Simulation summary

Task: estimate the DFT-HSE06 result for Na2Si3O7·H2O [P21/c].
Answer: theoretical smallest valence-to-conduction band separation at the same k-point 6.46 eV and theoretical band gap including spin-orbit coupling 6.42 eV

Task: estimate the DFT-HSE06 result for triclinic C16H20Cl2FeMnN6O2 [No. 2].
Answer: theoretical smallest valence-to-conduction band separation at the same k-point 4.71 eV

Task: estimate the DFT-HSE06 result for Ba2SrNp3N8 [R3m].
Answer: theoretical smallest valence-to-conduction band separation at the same k-point 1.85 eV

Q: What does DFT-HSE06 give for Tb2O2S [P-3m1] (remark: 4f levels left out)?
A: The theoretical smallest valence-to-conduction band separation at the same k-point is 4.37 eV.

Task: estimate the DFT-HSE06 result for orthorhombic Cu2NaO2 [No. 62].
Answer: theoretical smallest valence-to-conduction band separation at the same k-point 2.61 eV

Task: estimate the DFT-HSE06 result for C2H4N4O [P21/c].
Answer: theoretical smallest valence-to-conduction band separation at the same k-point 5.39 eV and theoretical band gap including spin-orbit coupling 5.39 eV

Q: What does DFT-HSE06 give for Tl2HgI2F2 [C2/m]?
A: The theoretical smallest valence-to-conduction band separation at the same k-point is 2.91 eV, the theoretical band gap including spin-orbit coupling is 2.27 eV and the theoretical minimum vertical band gap in the presence of SOC is 2.79 eV.

Q: What does DFT-r2SCAN give for ThMoTe2O9 [C2/c]?
A: The theoretical smallest valence-to-conduction band separation at the same k-point is 3.63 eV and the theoretical band gap including spin-orbit coupling is 3.56 eV.

Q: What does DFT-HSE06 give for monoclinic VCrMnS4 [No. 8]?
A: The theoretical smallest valence-to-conduction band separation at the same k-point is 0.53 eV.

Task: estimate the DFT-HSE06 result for monoclinic CuCaKCl4 [No. 11].
Answer: theoretical smallest valence-to-conduction band separation at the same k-point 4.57 eV and theoretical band gap including spin-orbit coupling 4.47 eV

Task: estimate the DFT-HSE06 result for LuCrO4 [I4122].
Answer: theoretical smallest valence-to-conduction band separation at the same k-point 2.27 eV

Task: estimate the DFT-HSE06 result for CsRb2Cu2Cl6 [C2/m].
Answer: theoretical smallest valence-to-conduction band separation at the same k-point 0.32 eV

Task: estimate the DFT-HSE06 result for tetragonal Sr5As3F [No. 140].
Answer: theoretical smallest valence-to-conduction band separation at the same k-point 1.45 eV and theoretical band gap including spin-orbit coupling 1.38 eV

Task: estimate the DFT-HSE06 result for SrCaF4 [P4/mmm].
Answer: theoretical smallest valence-to-conduction band separation at the same k-point 9.08 eV and theoretical band gap including spin-orbit coupling 9.05 eV

Task: estimate the DFT-HSE06 result for orthorhombic BiBa7Se5 [No. 63].
Answer: theoretical smallest valence-to-conduction band separation at the same k-point 0.14 eV

Q: What does r2SCAN+rVV10 give for monoclinic C10H18N2O3 [No. 4]?
A: The theoretical smallest valence-to-conduction band separation at the same k-point is 5.22 eV.